Computed values

Q: What does vdW-DF3-opt1 give for a monoclinic Au₆PdMg₂(010) slab (space group C2/m) (slab thickness = 7.9 Å)?
A: The workfunction is 4.7 eV.

Task: estimate the MACE-MPA-0 (machine-learned potential) result for Ir substituting for Co (next to 4 Al and 4 Co) in cubic AlCo₃ (space group Fm3̄m) (sublattice concentration 1/24).
Answer: substitution energy E_sub -0.3 eV

Task: estimate the HISS result for the (10-10) surface of Ra2SrPo3 (space group P-3m1) (8.7 Å film).
Answer: E_vac − E_CBM 3.0 eV

Task: estimate the PBEsol result for a neutral Co vacancy in tetragonal PtCo₄Fe₃ (space group I4/mmm) (supercell of 32 atoms) (remark: doubtful: the result may have an error that comes from the set-up or the analysis).
Answer: average outward movement of the atoms coordinating the defect site -0.039 Å